Computed values

monoclinic KMo2O12P3 (100) [#5], on: anion by r2SCAN+U -> anion-site hydrogen adsorption energy ΔE_ads -1.37 eV
hexagonal ordered Hf0.5Zr0.5Ni3 [#187] by r²SCAN -> shear modulus μ 83.2 GPa, Young's modulus of elasticity 219 GPa
rhombohedral ordered Sr0.25Ca0.75ZrO3 [#146] by r²SCAN -> density 4.72 g cm⁻³, energy relative to competing phases 18 meV atom⁻¹, cohesive energy (E_coh) 6.82 eV atom⁻¹
orthorhombic Cu6NaNi30Ta6Te6 [#65] by r2SCAN+rVV10 -> density 9.30 g cm⁻³, cohesive energy (E_coh) 5.10 eV atom⁻¹, DOS(EF) 0.287 per eV per atom
monoclinic Ge4Sc5Se14 [#12] by r2SCAN+rVV10 -> cell volume per atom 25 Å^3/atom
orthorhombic GaIn2O6Sc (010) [#33] by r²SCAN -> surface energy per unit area 1.4 J/m²
Ca2PaN3 [C2/m], neutral N vacancy by r²SCAN -> total magnetic moment difference (cell with one vacancy minus perfect cell) 0.00 μB
hexagonal Ba3C6Ni [#176] by r2SCAN+rVV10 -> E_form -0.1 eV atom⁻¹
tetragonal Ag15Cd4O20 [#83] by r²SCAN -> E_form -0.3 eV atom⁻¹
CuNiVO4 [Cmcm] by r2SCAN+rVV10 -> magnetic moment 0.0 Bohr magnetons per atom
SnGe5 [P-1], (001) surface by r2SCAN+rVV10 -> surface energy per unit area 1.2 J/m²
monoclinic H26K28O [#8] by r2SCAN+rVV10 -> compression modulus 15 GPa